Simulation summary

Calculations on the recoil ejection of O from the surface of fluorinated monoclinic HfO2(-111) surface with 18.3 F atoms per nm² (PKA: O with 4 O–Hf bonds to the surface, depth from topmost atom: 2.94 Å, E_PKA = 18.95 eV, direction: outward normal, cell: 1.31 nm², temperature: 0 K, one trajectory) with r²SCAN molecular dynamics yield a force pulling the O back (at 48.35 fs) of 1.08 eV/Å, a force pulling the O back (at 66.13 fs) of 0.56 eV/Å, a force pulling the O back (at 89.08 fs) of 0.16 eV/Å, a force pulling the O back (at 115.1 fs) of 0.05 eV/Å and a force pulling the O back (at 142.24 fs) of 0.02 eV/Å.